Simulation summary

| Formula | Space group | Theory | Density [g/cm³] | Mean distance to the nearest neighbour [Å] | Lattice constant a [Å] | Lattice constant b [Å] | Lattice constant c [Å] | Mean distance from Fe to its 15 nearest neighbours [Å] |
|---|---|---|---|---|---|---|---|---|
| FeRuPd2Ni4B4 | Amm2 | r2SCAN meta-GGA | 9.042 | 2.175 | 4.433 | 7.372 | 7.280 | 2.575 |